Simulation summary

| Formula | Space group | Functional | Result |
|---|---|---|---|
| orthorhombic Ba₆RhPt₂ | Pnnm | r²SCAN | mean Bader charge on barium atoms 0.90 e; mean Bader charge on rhodium atoms -1.86 e; mean Bader charge on platinum atoms -1.77 e |
| monoclinic Rb₃K₄LiCl₈ | C2/m | r2SCAN+rVV10 | mean Bader charge on rubidium atoms 0.84 e; mean Bader charge on potassium atoms 0.85 e; mean Bader charge on lithium atoms 0.94 e; mean Bader charge on chlorine atoms -0.86 e |
| monoclinic USn₂S₅ | C2/c | r2SCAN+rVV10 | mean Bader charge on uranium atoms 2.16 e; mean Bader charge on tin atoms 1.19 e; mean Bader charge on sulfur atoms -0.91 e |
| tetragonal Ti₂Rh₉Cu | P4/mmm | r²SCAN | mean Bader charge on titanium atoms 1.57 e; mean Bader charge on rhodium atoms -0.38 e; mean Bader charge on copper atoms 0.26 e |
| monoclinic NiVTe₄ | C2/m | r2SCAN+rVV10 | mean Bader charge on nickel atoms 0.11 e; mean Bader charge on vanadium atoms 1.10 e; mean Bader charge on tellurium atoms -0.30 e |
| trigonal RhPt₄Cu₇ | P3̄m1 | r²SCAN | mean Bader charge on rhodium atoms -0.20 e; mean Bader charge on platinum atoms -0.33 e; mean Bader charge on copper atoms 0.22 e |
| tetragonal BaPaPO₂ | P4mm | r²SCAN | mean Bader charge on barium atoms 1.43 e; mean Bader charge on protactinium atoms 2.63 e; mean Bader charge on phosphorus atoms -1.52 e; mean Bader charge on oxygen atoms -1.27 e |
| tetragonal MgGaRhO₄ | P4₁22 | r²SCAN | mean Bader charge on magnesium atoms 1.76 e; mean Bader charge on gallium atoms 1.92 e; mean Bader charge on rhodium atoms 1.35 e; mean Bader charge on oxygen atoms -1.26 e |